Computed values

PET-OMat-S (machine-learned potential) predicts that V2MoSi2 in P4/mbm has an elastic constant C44 of 122.4 GPa, a Poisson's ratio (Hill average) of 0.272, a longitudinal speed of sound in a polycrystal of 7.343 km/s, a transverse speed of sound in a polycrystal of 4.107 km/s and an elastic Debye temperature of 570.1 K.